Computed values

| Formula | Symmetry | Case | Theory | Remark | Result |
|---|---|---|---|---|---|
| ordered Hf0.5Zr0.5O2 | Pc | complex of hydrogen at an interstitial site and lanthanum replacing hafnium (H_i–La_Hf), polar orthorhombic phase, Hf and Zr in alternate (001) planes, charge -1, spin 1/2, about C1 symmetry, nucleus: Hf with 7 O at 2.07 to 2.20 Å, 3.39 Å from the atom with the most spin | r²SCAN on HSE06 geometries | this charge is never the stable one | net spin on the atom (in its Voronoi cell) 0.044 electrons |
| gas-phase dissociative electron attachment e⁻ + YH(tBu)2 → Y(tBu)2 + H⁻ | - | - | ωB97M-V//ωB97X-D3(BJ) | not checked against measurements | thermochemical threshold energy at 0 K 2.42 eV |
| niobium carbide | Fm-3m | vacancy-mediated migration of silicon, on Nb's site, paired with a vacancy of Nb | optB86b-vdW on r²SCAN geometries | not checked against measurements; activation energies built on it missed their lab check | migration barrier (in all three dimensions) 3.95 eV; top of the highest hop in which the guest moves (above the lowest guest-vacancy pair) 1.35 eV |
| IrH(PF3)4* → Ir(PF3)4* + H* on Ir(111) already carrying 5.0 × 10¹⁴ P adatoms/cm² | - | 1.61 nm² cell | harmonic transition-state theory on optB88-vdW//rev-vdW-DF2 | the same calculation in rev-vdW-DF2 missed its lab check on clean surfaces' barriers | log10 of the forward rate constant in s⁻¹ (200 °C) -0.6; log10 of the forward rate constant in s⁻¹ (300 °C) 1.9; log10 of the forward rate constant in s⁻¹ (400 °C) 3.7; log10 of the backward rate constant in s⁻¹ (300 °C, per site at unit coverages) -0.9; log10 of the reaction probability per collision from the gas (300 °C) -9.8 |
| amorphous In-Ga-Zn-O (In:Ga:Zn = 3:2:1) | - | O atom (bonded to 3 In and 1 Ga; 3.55 Å from the defect) at interstitial H (charge -1; as a hydroxyl; nearest metals In at 2.6 Å, Zn at 2.6 Å, In at 2.7 Å, Ga at 2.8 Å and Ga at 3.0 Å) | HSE06 on r²SCAN geometries | such values missed their lab check; a learned potential made the glass; it may ionize in a larger cell; metals trap two of the electrons, and in HSE06 such forms are almost never as stable as charge +1 | quadrupole coupling C_Q of ¹⁷O 1.66 MHz |
| Li adatom on free-standing single-layer 1H-MoS2 under 6% biaxial tensile strain, with one S vacancy in the top face and one in the bottom face as close as possible | - | - | RPBE on r²SCAN+rVV10 geometries | not checked against measurements | barrier to pass through the sheet from where it lands 1.83 eV |
| Sn on Ni's site in amorphous Ni60Nb40 | - | mean over sites | DFT-r2SCAN | this method missed its lab check; a learned potential made the glass; only 1 site gave a value; sites were chosen for an easy hop of the host's atom | activation energy of the vacancy hop relative to Ni's own (barrier difference less binding) -0.39 eV |
| baddeleyite-type hafnium oxide | - | complex of calcium replacing hafnium and carbon replacing oxygen (CaHf–CO), charge 0, spin 1, on the O site with 3 Hf at a mean 2.08 Å, about C1 symmetry | r²SCAN on HSE06 geometries | such values missed their lab check; not corrected for spin contamination | zero-field splitting D (spin-spin part only) 17999 MHz; size of the zero-field splitting E (spin-spin part only) 163 MHz |
| CCCHCHCC* → CHCHCC* + C2* on Si/Ti-terminated Ti5Si3(0001) | - | - | harmonic transition-state theory on r²SCAN+rVV10//rev-vdW-DF2 | the same calculation in rev-vdW-DF2 missed its lab check on barriers; run without spin, with rev-vdW-DF2's change with spin added; the program warned about an electronic state; an adsorbed atom has sunk below the surface | log10 of the backward rate constant in s⁻¹ (300 °C, per site at unit coverages) -15.7 |
| gaseous OsS2 | - | name: osmium disulfide | binary-encounter-Bethe (BEB) theory on G0W0 levels//ωB97X-D3(BJ) | not checked against measurements | total electron-impact ionization cross section at 70 eV 13.8 Å²; total electron-impact ionization cross section at 100 eV 13.0 Å²; total electron-impact ionization cross section at 200 eV 9.93 Å²; total electron-impact ionization cross section at 500 eV 5.66 Å²; total electron-impact ionization cross section at 1000 eV 3.39 Å² |
| amorphous Ga2O3 | - | Ga atom (neighbours O at 1.91, 1.91, 1.92 and 1.99 Å; H at 1.64 Å; nearest metal Ga at 2.75 Å; 1.64 Å from the defect) at an O vacancy with one H 2.6 Å away (charge -1; as H on metal; the missing O was bonded to 4 Ga; the metals nearest to the vacant site are Ga at 1.5 Å, Ga at 1.8 Å, Ga at 2.3 Å, Ga at 2.3 Å and Ga at 3.3 Å) | HSE06 ΔSCF on r²SCAN geometries | not checked against measurements; a learned potential made the glass; metals trap two of the electrons; without the cell's charged background, about 0.2 eV higher per unit of positive charge | core-level Ga 2p binding-energy shift (relative to its element's mean in the defect-free film) -0.28 eV |
| amorphous InGaO_x (In/Ga = 1/1) | - | O atom (bonded to 3 Ga; 3.94 Å from the defect) at an O vacancy (charge +2; the missing O was bonded to 1 In and 2 Ga; nearest metals Ga at 2.1 Å, In at 2.3 Å, Ga at 2.4 Å, Ga at 3.0 Å and In at 3.5 Å) | DFT-r2SCAN | not checked against measurements; a learned potential made the glass; without the cell's charged background, about 0.2 eV higher per unit of positive charge; with the core hole its sign may differ | initial-state O 1s binding-energy shift (relative to its element's mean in the defect-free film) 0.41 eV; initial-state O 1s binding-energy shift (relative to the same atom without the defect) 0.07 eV |
| rutile titanium dioxide | P4_2/mnm | platinum replacing titanium (PtTi), net spin 2 μB at charge +2 and 1 μB at charge +1 | DFT-HSE06 | the spin is unsure; depends on the cell's size; such values missed their lab check | emission width at 0 K (electron capture at charge +2) 0.50 eV |
| B-niobium pentoxide | C2/c | fluorine at an interstitial site (F_i) | DFT-r2SCAN | the spin is unsure; a lower state may be missing | unpaired electrons (charge -1) 0.0 |
| zirconium nitride | Fm-3m | in shear on (110) along [001], other stresses relaxed | DFT-r2SCAN | past the first instability in r2SCAN | stiffness of the softest long-wavelength acoustic wave (at 35% shear strain) -2.5 GPa; stiffness of the softest long-wavelength acoustic wave (at 38.5% shear strain) -18.3 GPa |
| amorphous In-Ga-Zn-O (In:Ga:Zn = 1:3:6) | - | O atom (bonded to 3 Ga; to 2 Ga and 1 Zn without the defect; 1.95 Å from the defect) at an O vacancy (charge +2; the missing O was bonded to 2 Ga and 1 Zn; nearest metals Ga at 1.6 Å, Ga at 2.0 Å, Zn at 2.4 Å, Ga at 3.3 Å and Zn at 3.3 Å) | HSE06 on r²SCAN geometries | such values missed their lab check; a learned potential made the glass; includes a lasting rearrangement of the glass | quadrupole coupling C_Q of ¹⁷O 7.18 MHz |